First-principles data

Formula & Space group & System & Theory & Remark & Principal ⁷⁷Se hyperfine coupling constant (smallest in magnitude) [MHz] & Principal value of A(⁷⁷Se) of intermediate magnitude [MHz] & ⁷⁷Se A-tensor principal component of greatest magnitude [MHz] \\
\hline
monoclinic ZrO2 & P21/c & Se on O's site, charge +1, spin 1/2, on the O site with 3 Zr at a mean 2.09 Å, about C1 symmetry, nucleus: Se with 2 O at 2.42 to 2.58 Å and 4 Zr at 2.52 to 2.95 Å, part of the defect and with the most spin & HSE06 hybrid DFT & this charge is never the stable one; the isotropic part lacks core polarization; in a test radical the isotropic part was over 25% off the all-electron value & -298 & -303 & 654 \\